- CdTe (F-43m) at a substitutional As doping level of 9.0×10²⁰ cm⁻³ (Te-site dopant fraction x = 6.25%), periodic array of neutral dopants, at the undoped r2SCAN+rVV10 lattice, no spin-orbit coupling: TASK on r2SCAN geometries (remark: not checked against measurements) impurity potential seen by holes 0.19 eV from EV at a crystal momentum transfer of 0.68 Å⁻¹ (rms matrix element × V_cell) 110 eV Å³
- GaAlAs2 (space group P-4m2) with 12.5% of the Ga atoms replaced by Cd (1.4×10²¹ cm⁻³), ordered alloy, periodic array of neutral dopants, at the undoped r2SCAN lattice, no spin-orbit coupling: TASK on r2SCAN geometries (remark: not checked against measurements) impurity potential seen by holes 0.23 eV from EV at a crystal momentum transfer of 0.78 Å⁻¹ (rms matrix element × V_cell) 100 eV Å³
- Si3Ge (P-4m2) with a substitutional Al concentration of 1.9×10²⁰/cm³ (0.521% of Si lattice sites), ordered alloy, periodic array of neutral dopants, site beside 2 Si and 2 Ge, at the undoped r2SCAN lattice, site symmetry mm2, no spin-orbit coupling: LAK on r2SCAN geometries (remark: not checked against measurements; another form is close in energy, and other methods may prefer it) impurity potential seen by holes 0.08 eV from EV at a crystal momentum transfer of 0.40 Å⁻¹ (rms matrix element × V_cell) 240 eV Å³
- InAlP2 (P-4m2) with Cd on 6.25% of the Al sites (6.8×10²⁰ cm⁻³), ordered alloy, periodic array of neutral dopants, at the undoped r2SCAN lattice, no spin-orbit coupling: TASK on r2SCAN geometries (remark: not checked against measurements) impurity potential seen by holes 0.19 eV from EV at a crystal momentum transfer of 0.55 Å⁻¹ (rms matrix element × V_cell) 73 eV Å³
- bulk GaP (F-43m) in which Cd substitutes for 6.25% of the Ga (N_Cd = 1.5×10²¹ cm⁻³), periodic array of neutral dopants, at the undoped r2SCAN lattice, no spin-orbit coupling: r²SCAN (remark: not checked against measurements) impurity potential seen by holes 0.29 eV from EV at a crystal momentum transfer of 0.81 Å⁻¹ (rms matrix element × V_cell) 94 eV Å³
- magnesium-doped cubic BN (space group F-43m), 6.25% B-site substitution, 5.3×10²¹ cm⁻³, periodic array of neutral dopants, at the undoped r2SCAN lattice, no spin-orbit coupling: r²SCAN (remark: not checked against measurements) impurity potential seen by holes 0.47 eV from EV at a crystal momentum transfer of 1.23 Å⁻¹ (rms matrix element × V_cell) 62 eV Å³